At the DFT (r2SCAN) level, HfSi2 in Cmcm, #63 (C49 structure, axes c < a < b, in tension along [010], other stresses relaxed) shows a volume strain εV in tension at ε = 15% of 8.7 %, a volume strain εV in tension at ε = 17.5% of 10.0 %, a volume strain εV in tension at ε = 20% of 11.1 %, a volume strain εV in tension at ε = 22.5% of 12.0 %, a volume strain εV in tension at ε = 25% of 12.8 % and a volume strain εV in tension at ε = 27.5% of 13.5 %.